Sr<sub>4</sub>Ca<sub>4</sub>Mg<sub>3</sub>Ag in P1 / PET-OMat-S (machine-learned potential) (remark: doubtful: the cell and its end members may not have kept one structure) / ΔE<sub>mix</sub> vs. C2/m SrCaAg and C2/m SrCaMg 0.885 meV atom⁻¹